Simulation summary

At the BEEF-vdW on rev-vdW-DF2 geometries level, an ordered monolayer of the carboxylic acid C13H26O2 (R-COOH → RCOO* + ½ H2, R = dodecyl) on clean niobium (110) surface (packing density 5.21 molecules/nm², 2 per supercell) (remark: not checked against measurements) shows a work function of the bare surface of 4.68 eV.
At the BEEF-vdW on rev-vdW-DF2 geometries level, an ordered monolayer of the alcohol C4H10O (R-OH → RO* + ½ H2, R = butyl) on clean aluminum (111) surface (packing density 3.63 molecules/nm², 1 per supercell) (remark: not checked against measurements) shows a work function of the bare surface of 4.29 eV.
According to optB88-vdW on rev-vdW-DF2 geometries, an ordered monolayer of the phosphonic acid C11H26NO3P (R-PO(OH)2 → RPO3H* + ½ H2, R = 11-aminoundecyl) on bare W(110) (4.04 molecules per nm², 2 per cell) (remark: not checked against measurements; noisy by about 0.05 eV) has a work function of the bare surface of 5.07 eV.
According to r²SCAN+rVV10 on rev-vdW-DF2 geometries, an ordered monolayer of the carboxylic acid C11H5F17O2 (R-COOH → RCOO* + ½ H2, R = 1H,1H,2H,2H-perfluorodecyl) on clean titanium (0001) surface (packing density 2.69 molecules/nm², 1 per supercell) (remark: not checked against measurements; r2SCAN+rVV10's magnetism here may be an artefact) has a work function of the bare surface of 4.62 eV.
According to optB88-vdW on rev-vdW-DF2 geometries, an ordered monolayer of the thiol C7H8S (R-SH → RS* + ½ H2, R = benzyl) on clean silver (111) surface (packing density 3.47 molecules/nm², 1 per supercell) (remark: not checked against measurements; noisy by about 0.05 eV) has a work function of the bare surface of 4.82 eV.
At the rev-vdW-DF2 level, an ordered monolayer of the thiol C4H10S (R-SH → RS* + ½ H2, R = butyl) on clean copper (110) surface (packing density 4.46 molecules/nm², 2 per supercell) (remark: not checked against measurements) shows a work function of the bare surface of 4.72 eV.
According to optB88-vdW on rev-vdW-DF2 geometries, an ordered monolayer of the carboxylic acid C5H10O2 (R-COOH → RCOO* + ½ H2, R = butyl) on bare θ-TaN(0001), ending in Ta (3.84 molecules per nm², 2 per cell) (remark: not checked against measurements; noisy by about 0.05 eV) has a work function of the bare surface of 5.26 eV.
At the optB88-vdW on rev-vdW-DF2 geometries level, an ordered monolayer of the carboxylic acid C13H10O2 (R-COOH → RCOO* + ½ H2, R = biphenyl-4-yl) on clean iridium (111) surface (packing density 4.49 molecules/nm², 2 per supercell) (remark: not checked against measurements; noisy by about 0.05 eV) shows a work function of the bare surface of 5.78 eV.
At the rev-vdW-DF2 level, an ordered monolayer of the thiol C6HF5S (R-SH → RS* + ½ H2, R = pentafluorophenyl) on bare (110) surface of RuAl (packing density 2.66 molecules/nm², 1 per supercell) (remark: not checked against measurements; r2SCAN+rVV10's magnetism here may be an artefact) shows a work function of the bare surface of 4.94 eV.
According to optB88-vdW on rev-vdW-DF2 geometries, an ordered monolayer of the thiol C8H18S (R-SH → RS* + ½ H2, R = octyl) on bare WC(0001), ending in W (5.47 molecules per nm², 2 per cell) (remark: not checked against measurements; noisy by about 0.05 eV) has a work function of the bare surface of 5.08 eV.
At the BEEF-vdW on rev-vdW-DF2 geometries level, an ordered monolayer of the phosphonic acid C4H11O3P (R-PO(OH)2 → RPO3H* + ½ H2, R = butyl) on clean platinum (111) surface (packing density 5 molecules/nm², 1 per supercell) (remark: not checked against measurements) shows a work function of the bare surface of 5.92 eV.